When MgInAlS$_4$ in No. 74 is calculated with r²SCAN, the effective mass of electrons is 0.33 m_e.
We ran r2SCAN+rVV10 on Na$_2$NpGeTe$_4$ in No. 10 and found that its formation energy is -0.86 eV atom⁻¹.
When La$_2$NiO$_3$F$_2$ in No. 66 is calculated with HSE06, the theoretical band gap is 4.39 eV.
When TaC$_2$H$_6$TeCl$_5$ in No. 36 is calculated with r2SCAN+rVV10 shifted to the HSE06 gap, the theoretical onset energy in excess of the band gap E$_g$ is 0.10 eV, the absorption threshold for vertical transitions at α = 10 μm⁻¹ is 2.91 eV, the direct-transition absorption coefficient α(589 nm) is 0.00 per μm and the photovoltaic efficiency limit of a 0.5 μm film from direct optical transitions is 6.2 %.
We ran r2SCAN+rVV10 on C$_{14}$H$_{22}$Cl$_4$N$_2$NiO$_{10}$ in No. 2 and found that its energy offset ΔE to the next same-spin valence band is 0.16 eV and its E$_{VBM}$ − E$_{VBM}$(opposite spin) is 0.22 eV.
When C$_{16}$H$_{16}$BClFeO$_3$ in No. 2 is calculated with r2SCAN+rVV10 shifted to the HSE06 gap, the static refractive index n(0) is 1.75, the optical permittivity ε$_{opt}$ is 3.05, the index of refraction at 589 nm is 1.78, the Δn(λ → ∞) is 0.122, the optical anisotropy Δn (589 nm) is 0.142 and the Abbe number V$_d$ is 30.
When LaCrAs2 in R-3m is calculated with r²SCAN, the formation energy is -1.03 eV atom⁻¹.
We ran r²SCAN on UAu$_2$Sn in No. 139 and found that its U spin moment magnitude (with SOC) is 2.31 μB.
We ran r2SCAN+rVV10 on AgIn$_2$SbTe$_2$ in No. 36 and found that its formation energy is -0.21 eV atom⁻¹.
When TlFeTiS$_3$ in No. 2 is calculated with r²SCAN, the magnetization M is 0.00 μB/atom.
We ran HSE06 on LiFe(SO$_4$)(OH) in No. 14 and found that its max. abs. magnetic moment per Fe atom (within atomic spheres) is 3.46 μB.
When Mn5Sb4 in I4/m is calculated with r²SCAN, the site-resolved magnetic moment (Sb) is -0.14 μB.